Simulation summary

At the HSE12s level, HfZr₂S₆ (C2/m) shows a calculated energy band gap of 1.7 eV. According to HSE, Ga₂AlPSe₃ (Cm) (constrained to the Ga₂AlAsSe₃ lattice) has a calculated energy band gap of 1.3 eV. At the vdW-DF2 level, RuOCl₂ (Immm) (at a pressure of 6 GPa) shows a calculated energy band gap of 0.0 eV. At the GW (G0W0 from HSE06) level, C6H10O3 (P32) (at 8 GPa) shows a calculated energy band gap of 8.1 eV. According to PBEsol+D3(BJ), C₈H₁₀N₂O₆ (P1) (+1.2% strain applied along the [100] axis) has a calculated energy band gap of 2.6 eV. At the HSE level, Sr₃Pb₅O₈ (I4mm) (constrained to the Ba₃Pb₅O₈ lattice) shows a calculated energy band gap of 2.5 eV. At the HSE level, Ti₃Sn (P6₃/mmc) (constrained to the Hf₃Sn lattice) shows a calculated energy band gap of 0.0 eV. At the r²SCAN level, Ta₃CuAu₂Zn₆ (Cmmm) shows a calculated energy band gap of 0.0 eV. At the GGA-PBEsol level, Lu₃GeS₂ (C2/c) shows a calculated energy band gap of 0.0 eV. Experiment gives ZnGeAs2 (chalcopyrite, I-42d) a band gap of 1.15 eV (at Γ). According to HSE, zinc germanium diarsenide (ZnGeAs₂) (Aem2) has a calculated energy band gap of 0.4 eV. According to HSE, Ba₂Pt₂Pd₂As₃ (I4̄m2) has a calculated energy band gap of 0.0 eV. At the evGW@r²SCAN level, BiSbSe₃ (P2₁/m) shows a calculated energy band gap of 0.9 eV. At the HSE level, Sr2AuSbO6 (C2/m) shows a calculated energy band gap of 3.6 eV. At the B3PW91 level, CaSe₂ (C2/c) shows a calculated energy band gap of 1.7 eV. At the r²SCAN level, FeNbF₆ (Fm3̄m) (remark: doubtful: the run may have ended in a false, metastable or unconverged electronic or spin state) shows a calculated energy band gap of 0.0 eV. In the lab, ZrRuSi (Fe2P type, P-62m) shows a band gap of 0 eV (a metal, no gap). At the LAK level, ZrRuSi (Imm2) shows a calculated energy band gap of 0.0 eV.